Computed values

TiW3CN3 (Amm2) by r2SCAN => density of electronic states g(E) within roughly 0.2 eV on either side of the Fermi level 0.291 states/eV per atom
CuLaCa (No. 63), fixed CaLaNi cell by PBEsol => density of electronic states g(E) within roughly 0.2 eV on either side of the Fermi level 1.199 states/eV per atom
AuMg₂N (No. 160) by WC => density of electronic states g(E) within roughly 0.2 eV on either side of the Fermi level 0.153 states/eV per atom, avg. Fermi velocity vF 6.800 10⁵ m/s
Al₄InAuY (No. 123) by MS-B86bl => density of electronic states g(E) within roughly 0.2 eV on either side of the Fermi level 0.320 states/eV per atom
L12 Ni₃Mn (No. 221), +1% [001] uniaxial strain by LDA => density of electronic states g(E) within roughly 0.2 eV on either side of the Fermi level 1.316 states/eV per atom, avg. Fermi velocity vF 2.142 10⁵ m/s, DOS spin polarization near EF 16.59 %, maximum local spin moment 3.059 μ_B; vs measured: unstrained Ni3Mn (Pm-3m): ordered moment 3.2 μB (for Mn, ordered alloy)
Ir₃Ru₃V₂ (No. 187) by OFR2 => density of electronic states g(E) within roughly 0.2 eV on either side of the Fermi level 1.166 states/eV per atom
AuV (No. 129), fixed TiAu cell by LDA => density of electronic states g(E) within roughly 0.2 eV on either side of the Fermi level 1.409 states/eV per atom, avg. Fermi velocity vF 2.072 10⁵ m/s, maximum local spin moment 0.000 μ_B
MnV₂Ta (No. 71) by r²SCAN+rVV10 => density of electronic states g(E) within roughly 0.2 eV on either side of the Fermi level 0.647 states/eV per atom, avg. Fermi velocity vF 4.311 10⁵ m/s
SnFeMn₂ (No. 216) by HSE03 => density of electronic states g(E) within roughly 0.2 eV on either side of the Fermi level 0.523 states/eV per atom, DOS spin polarization near EF -67.30 %, maximum local spin moment 4.265 μ_B
Al₂Cu₂Pt (No. 8) by mBEEF => density of electronic states g(E) within roughly 0.2 eV on either side of the Fermi level 0.251 states/eV per atom
YMg₂ (No. 191) by LDA => density of electronic states g(E) within roughly 0.2 eV on either side of the Fermi level 0.751 states/eV per atom, avg. Fermi velocity vF 4.335 10⁵ m/s
CuLi₄ (No. 139) by PBEsol => density of electronic states g(E) within roughly 0.2 eV on either side of the Fermi level 0.414 states/eV per atom